formula, symmetry, system, theory, remark, result
W15MnB16, C2, -, r²SCAN, -, formation energy per atom -0.37 eV per atom
Zr₄NbN₄, #87, (001) face, r²SCAN, -, E_surf 1.67 J/m^2
AgRhTe₄, #14, slab: large, r²SCAN, -, meta-GGA (r2SCAN) adsorption energy for *O 1.84 eV
Ni₇Si₃, #12, interstitial boron atom (Bᵢ), r²SCAN, with the framework broken, binding energy of a single interstitial B atom -0.88 eV
CuCd₂AlSeS₃, #8, -, r²SCAN, -, formation energy per atom -0.83 eV per atom
Y4GaSe3, Pm-3m, -, r²SCAN, -, volume 24.4 Å³ per atom
Y₂SiS, #141, -, r²SCAN, -, Wulff shape elongation 1; equilibrium morphology flatness 1.01; average surface energy γ_avg of the Wulff particle 0.80 J/m^2; ΔE_f (5 nm particle) -1.446 eV per atom; sphericity of the Wulff shape 0.81; relative area of the {001} form in the equilibrium morphology 33.1 %
Ga₂ZrCl₆, #14, -, r2SCAN+rVV10, -, formation energy per atom -1.57 eV per atom
Ba₃Pt₂O₇, #9, -, r2SCAN+rVV10, -, Wulff shape elongation 1.24; equilibrium morphology flatness 1.175; largest {hkl} Wulff area fraction 41 %; average surface energy γ_avg of the Wulff particle 0.94 J/m^2; ΔE_f (5 nm particle) -1.780 eV per atom; sphericity of the Wulff shape 0.92
BaNbS₃, #194, (101̄0) face, r2SCAN+rVV10, -, E_surf 0.43 J/m^2
rhombohedral C60 polymer (carbon), -, boron on a lattice site (B_C), "r2SCAN+rVV10, against HSE06's band edges", -, "deepest defect transition level, from the nearer of the VBM and CBM 0.34 eV; E_A − E_V of the dopant 0.98 eV"
Ag₂CdSnTe₃Se, #8, -, r2SCAN+rVV10, -, theoretical density 5.94 g/cm^3; ΔE vs. competing phases 44 meV atom⁻¹; cohesive energy (E_coh) 2.93 eV per atom
NiOs₂O₆, #150, -, r²SCAN, -, volume 10.2 Å³ per atom
Sc₇WMo₁₂O₄₈, #1, -, r²SCAN, -, formation energy per atom -2.58 eV per atom
Fe₄RhAl₂, #166, (011̄5) face, r²SCAN, -, electron work function 3.81 eV
BaLa₂Te₃, #164, (101̄1) face, r2SCAN+rVV10, -, electron work function 2.07 eV